Computed values

Q: What does hybrid DFT (HSE06) give for the Al_Hf-v_O associate in o-hafnia (Pca21, #29) (charge 0, spin 1/2, on the O site with 4 Hf at a mean 2.18 Å, about C1 symmetry, nucleus: O with 4 Hf at 2.12 to 2.32 Å, 4.12 Å from the atom with the most spin) (remark: the electron may be partly the host's own; the sign means little, as η is near 1)?
A: The ¹⁷O quadrupole coupling constant is -1.17 MHz and the asymmetry parameter of the electric-field-gradient (EFG) tensor is 0.99.